Simulation summary

Crystal, Symmetry, Case, Method, Remark, Result
p(2×2) asymmetric-dimer reconstruction of clean Si(100), -, "C atom (bonded to 3 H and Si; one of 3 alike) of intact adsorbed SiMe3(NMe2), areal coverage of 0.85 per square nanometer", r²SCAN ΔSCF on r²SCAN+rVV10 geometries, "its lab check passed, but had no case like this", binding energy E_b of the carbon 1s level with respect to the vacuum level of the surface without adsorbates (calibrated to one measured line) 289.69 eV
polar orthorhombic (Pca21) ZrO2 with Gd on 12.5% of the cation sites and compensating vacancies on 3.12% of the O sites, -, "(111) film at +2% biaxial strain, one quasi-random Zr28Gd4O62 cell", r²SCAN+rVV10, not checked against measurements; the polar phase is strongly distorted; a more distorted form of the stress-free polar phase is lower; linear only in small fields, "⟨ε^S⟩, static relative permittivity 35.7; static dielectric constant normal to the film at fixed strain 33.7; static k value along the long a-axis at fixed strain 22.4; strain-clamped static dielectric constant ε_bb 30.8; ε_cc(0) at fixed strain, c being the polar axis 54.0"
bare (100) surface of TiN, -, "ordered monolayer of the carboxylic acid C11H5F17O2 (R-COOH → RCOO* + ½ H2, R = 1H,1H,2H,2H-perfluorodecyl), 2-molecule cell, 3.74 molecules/nm²", rev-vdW-DF2, this kind of calculation missed its lab check; such tilts were far too large, "average cant angle of the tails, measured from the surface normal 30 deg"
S substituting for Cu at the (101)[010] symmetric tilt grain boundary in θ-CuAl2, -, 1.08 solute atoms per nm², r²SCAN, a lower structure of the clean boundary exists, d_min(S-Al) 2.29 angstrom; d_min(S-Cu) 2.87 angstrom; solute-induced expansion normal to the boundary (relative to the clean boundary) 0.12 angstrom
"hydroxylated monoclinic ZrO2(-111), with 4.5 bridging OH per nm²", -, "C atom (in C5HF6O2; bonded to O and 2 C; one of 2 alike) of reacted hexafluoroacetylacetone (enol) (split into C5HF6O2 (on Zr) and H (on O)), coverage 0.75 per nm²", r²SCAN on r²SCAN+rVV10 geometries, "other products may be lower; less sure, as electrons probably drifted into a level that the hole pulls down", "QTAIM charge of C in the presence of the core hole, including the hole's charge -0.17 e; adsorbate Bader electron gain in the core-hole state (overstates charge transfer) 0.26"
Cu(111) (clean surface), -, "reaction C5HF6O2* + H2 → Hhfac + H* at a full inhibitor layer of hexafluoroacetylacetone (enol) (bound by Hhfac → C5HO2F6* + ½ H2; 2.7 per nm²), in-plane cell area 1.48 nm², pressure of the gas 10 Pa", transition-state theory on r²SCAN+rVV10, this method missed its lab check on layers' densities and losses; a lower path may exist, "common logarithm of the net per-site reaction rate in s⁻¹ at 150 °C, competition from other reactions ignored -4.4; common logarithm of the net per-site reaction rate in s⁻¹ at 250 °C, competition from other reactions ignored -3.1; common logarithm of the net per-site reaction rate in s⁻¹ at 350 °C, competition from other reactions ignored -2.2; common logarithm of the net per-site reaction rate in s⁻¹ at 450 °C, competition from other reactions ignored -1.5"
zinc blende GaP, F-43m, "H_i center, N_defect = 1e20 cm^-3, charge state +1, free-carrier scattering omitted", r²SCAN + T-matrix and Boltzmann transport, "this method missed its lab check on dopants that give free carriers; the defect's scattering is probably a little low; rough, as an atom is too loosely held to be harmonic", lattice thermal conductivity reduction at 300 K 66 %; defect contribution to the thermal resistivity at 300 K 19 m K/kW
a-Hf2Si2O5N2, -, "reaction Si-O + HF → Si-F + H-O of one molecule with one Si-O bond, for a typical Si–O bond of 1.68 Å, with 2 O and 2 N neighbors on the attacked Si and 1 Si and 2 Hf on the leaving O, whose other bonds make angles of 92° and 127° with this bond", transition-state theory on r²SCAN+rVV10, not checked against measurements; a learned potential made the glass; other bonds change too; may be several orders of magnitude too high; the search is unsure in glasses with a metal; the highest of 2 saddles; the attacked bond doesn't fully break; a higher saddle may lie on the way; no tunnelling or back reaction, "common logarithm of the rate constant in s⁻¹ at T = 25 °C, given a molecule neighboring the bond -5.8; log₁₀ of the pseudo-first-order rate constant per bond in s⁻¹, in equilibrium with gas at 1 bar and 25 °C -6.5"
the aqueous cleavage of the Si-N bond of SiH(NH2)2-NHSiH3 (a cluster model of hydrogen-rich nitride or polysilazane) by HF, -, "3 further explicit waters, etchant at 1 mol/L, associative path", LC-ωPBE-D3(BJ)/SMD//B3LYP-D4, "this method missed its lab check; probably overstates the barrier, as another protonated group would leave first; ωB97M-V's Si-N barriers are far below those from measured etch rates", Gibbs free energy barrier at 25 °C (largest rise from the reactants or any preceding minimum) 61.9 kJ/mol; log10 of the reaction rate per bond in 1/s from the Eyring equation at 25 °C with 1 M etchant 1.9
gas-phase electron-impact dissociative ionization GeO(OH)2 + e⁻ → OH⁺ + GeO(OH) + 2e⁻, -, -, B2GP-PLYP-D3(BJ)//ωB97X-D3(BJ), not checked against measurements, thermodynamic threshold (T = 0 K) 17.03 eV
rutile TiO2, P42/mnm, "interstitial H, charge 0, spin 1/2, about C1 symmetry, nucleus: O with 3 Ti at 1.88 to 1.98 Å, 1.98 Å from the atom with the most spin", HSE, -, p-orbital spin population in the atom's PAW sphere -0.009 electrons
the reaction SiI3OC(CH3)(CHC(CH3)(O))* → SiI2OC(CH3)(CHC(CH3)(O))* + I* on Ru/Si-terminated CsCl-type RuSi(110), -, -, harmonic transition-state theory on r²SCAN+rVV10//rev-vdW-DF2, the same calculation in rev-vdW-DF2 missed its lab check on barriers; it probably has a faster way to split, "log10(k_rev/s⁻¹) at 300 °C, per site at unit coverages -7.3; log10 of the fraction of gas-phase collisions with the surface that lead to reaction at 300 °C 0.0"